1. silver thiogallate in P3m1, trigonal, +3% uniaxial deformation along [112̄0]: HISS (remark: doubtful: the cells may differ in a second way, such as a distortion that only some of them made, so their differences needn't come from the stated change) mean electron effective mass 0.43 m_e
2. C₂H₇ClN₄O₄Te in P1̄, triclinic: optPBE-vdW mean electron effective mass 4.13 m_e
3. SrAuO2 in C2/m, -1.5% uniaxial strain along [010]: MS-B86bl mean electron effective mass 0.56 m_e
4. Be₃S₅Se₂Zn₄ in R3m, rhombohedral, +4.5% [11̄00]/[0001] shear strain: DFT (PBEsol) mean electron effective mass 0.23 m_e